First-principles data

Calculations on the (11-20) surface of K4BeP2 [R-3m] (8.3 Å film) with HSE06 yield a calculated minimum direct energy gap of 0.805 eV.

Calculations on trigonal Pt<sub>2</sub>AgTe<sub>3</sub> [P-3m1] with MS-PBEl yield a N(E) within ~0.4 eV of E<sub>F</sub> of 0.349 states/eV per atom.

Calculations on tetragonal ordered In<sub>0.5</sub>Ga<sub>0.5</sub>Bi [I-42d] with r²SCAN yield a N(E) within ~0.2 eV of E<sub>F</sub> of 0.046 states/eV per atom.

With r²SCAN, we obtain for monoclinic PtNi<sub>3</sub>Si<sub>4</sub> (001) [P2<sub>1</sub>/m] (film 11.3 angstroms in thickness) a N(E) within ~0.2 eV of E<sub>F</sub> of 0.309 states/eV per atom.

Calculations on tetragonal K<sub>2</sub>NiCl<sub>4</sub> [I4/mmm] with HSE06 yield a ΔH<sub>f</sub> of -1.71 eV/atom.

With HSE06, we obtain for orthorhombic ordered Sn<sub>0.25</sub>Si<sub>0.25</sub>Ge<sub>0.5</sub> (110) [Imm2] (7.8 Å film with H-terminated surfaces) a calculated electronic band gap of 2.19 eV.

Calculations on an atomically thin sheet of trigonal Ag<sub>2</sub>HfCl<sub>6</sub> [P-31m] (3-layer) with HISS+SOC (remark: doubtful: the cell may not be fully relaxed) yield an ionization potential (IP) of 8.52 eV.

Calculations on tin replacing cobalt (SnCo) in Heusler FeCo<sub>2</sub>Ge [Fm-3m] (substituted fraction x = 1/16) with r²SCAN yield a N(E) within ~0.4 eV of E<sub>F</sub> of 0.471 states/eV per atom, a spin polarization near the Fermi level of -42.37 %, a net μ<sub>spin</sub> per cell of 48.4 μ_B and a maximum atom-resolved spin moment of 3.207 μ_B.

Calculations on tetragonal rubidium copper trifluoride (RbCuF<sub>3</sub>) [I4/mcm] with r²SCAN yield an elastic stiffness c33 of 142.3 GPa, an elastic stiffness c44 of 35.68 GPa, a ν (Hill average) of 0.292, a v<sub>L</sub> (polycrystal) of 3.918 km/s, a v<sub>t</sub> (polycrystal) of 2.123 km/s and a Θ<sub>D</sub> (elastic) of 293.0 K.

With HSE06, we obtain for neutral interstitial boron (B<sub>i</sub>) in tetragonal ZrTaSi [P4/nmm] (24-atom supercell, elemental reference states) (remark: doubtful: it includes the strain energy of another functional's geometry) an energy of formation of 1.06 eV.

With PET-MAD-S 1.6 (machine-learned potential), we obtain for the (110) surface of Mg3Zn2Sn [P4/mmm] (4.7 Å film) a surface formation energy of 0.65 J m-2.

Calculations on monoclinic Ti<sub>2</sub>Nb<sub>3</sub>N<sub>5</sub> (001) [C2/m] (film 4.8 angstroms in thickness) with HSE06 (remark: doubtful: it includes the strain energy of another functional's geometry) yield a surface formation energy of 2.09 J m-2.

With PET-OMat-S (machine-learned potential), we obtain for MoRu2Al [P4/mmm] a lowest zone-centre optic mode frequency (negative when imaginary) of 171.9 cm^-1.

With LDA, we obtain for tetragonal Sc<sub>4</sub>CSe<sub>3</sub> [I4/mmm] an average volume per atom of 17.6 Å^3/atom.

Calculations on tetragonal Ba<sub>2</sub>Sr<sub>2</sub>P<sub>2</sub>O (100) [I4/mmm] (film 9.6 angstroms in thickness) with SG4 yield an electron affinity χ of 1.33 eV.

Calculations on tetragonal In<sub>8</sub>Sn (110) [I4/mmm] (film 6.8 angstroms in thickness) with r²SCAN yield a surface formation energy of 0.38 J m-2.